| compound | system | functional | remark | closest bonding distance of adsorbate Ru to surface Mo [Å] |
|---|---|---|---|---|
| Cp2Ru on a clean Mo(110) surface | coverage 0.89 per nm², intact | vdW-DF2 | partly dissociated, with a bond stretched by over 18% | 2.45 |
| RuCp2 adsorbed on bare β-Mo2N(001) | coverage 0.69 per nm², intact | vdW-DF2 | partly dissociated, with a bond stretched by over 18%; the surface is metastable, as it has a lower form; a bond of the surface opens | 2.54 |